Simulation summary

With GGA-PBEsol, we obtain for antifluorite Li2Se (+0.5% biaxial strain in the (110) plane) a strain-induced change in total energy of 0.203 meV/atom and a direction-averaged in-plane stress σ_ip (positive for tension) of 0.398 GPa.

With MACE-MPA-0+D3(BJ) (machine-learned potential), we obtain for an ultrathin sheet of Hf2ZrS2Se4 (+2% biaxial strain in its plane) a strain-induced change in total energy of 7.640 meV/atom and a mean normal membrane stress (tension positive) of 1.469 N/m.

With PET-OMat-S (machine-learned potential), we obtain for LaHg2 [P6/mmm] (-2% biaxial strain in the (0001) plane) a strain-induced change in total energy of 5.914 meV/atom and a direction-averaged in-plane stress σ_ip (positive for tension) of -1.741 GPa.

With MACE-MPA-0 (machine-learned potential), we obtain for an ultrathin sheet of Nb4Te3SSe4 (+0.8% uniaxial strain along a shortest lattice vector) a strain-induced change in total energy of 0.484 meV/atom and a σ_2D (uniaxial, tensile positive) of 0.530 N/m.